First-principles data

otherwise H-terminated Si(110), band of the wag of H bonded to two Si (one mode per cell) at the reacting site after the step Si2H5* → SiH* + SiH4(g) (at two bonded surface atoms (Si-Si2H5 and Si-H)), 1.3 nm² per periodic cell by DFT-PBEsol (remark: not checked against measurements; the product may have lower forms) => per-cell infrared absorption intensity for light polarized normal to the surface 0.3 km/mol
(101)-oriented alpha-cristobalite SiO₂ with 4.9 surface NH₂ sites per nm², band of the antisymmetric N-H stretch of weakly hydrogen-bonded NH2 bonded to Si (8 modes per cell), 1.6 nm² per periodic cell by rev-vdW-DF2 (remark: not checked against measurements; one of several forms of this termination) => per-cell infrared absorption intensity for light polarized normal to the surface 37 km/mol